At the DFT-r2SCAN level, BaSrGdSbO₆ [P1̄, #2] shows a net magnetic moment μ of 0.00 μB per atom.

According to DFT-r2SCAN, La2Fe3CoSi4 [P-4m2] has a worst-axis resistivity scaling figure of merit ρ0 × λ of 32.7 ×10⁻¹⁶ Ω m².

According to DFT-r2SCAN, Ba₂MgAg₄Ge₃ [P4̄m2, #115] has a reflectivity at 450 nm of 41 %, a reflectivity at 550 nm of 52 %, a reflectivity at 633 nm of 56 % and a reflectivity at 650 nm of 57 %.

At the DFT-r2SCAN level, Y₂ScSn₂ [P4/mbm, #127] shows a worst-axis resistivity scaling figure of merit ρ0 × λ of 52.8 ×10⁻¹⁶ Ω m² and a transport spin polarization of 9 %.

According to DFT-r2SCAN, Ta₂RhAu [P4mm, #99] has a volume-specific absorption cross-section σ_abs/V of a small sphere in H₂O (400–700 nm) of 8.9 μm²/μm³ and a volume-specific absorption cross-section σ_abs/V of a small sphere in H₂O (700–1350 nm) of 4.6 μm²/μm³.

At the DFT-HSE06 level, rubidium hexafluorotantalate (RbTaF₆) [R3̄, #148] shows a theoretical bandgap energy of 8.64 eV.

At the DFT-r2SCAN level, Ca₃In₂ [C2/c, #15] shows an electronic density of states at the Fermi level N(EF) of 0.58 per eV per atom.

At the DFT-r2SCAN level, BaPdZn₃ [Cmcm, #63] shows a stiffness coefficient c44 of 19.1 GPa, a stiffness coefficient c55 of 23.1 GPa and a stiffness coefficient c66 of 32.6 GPa.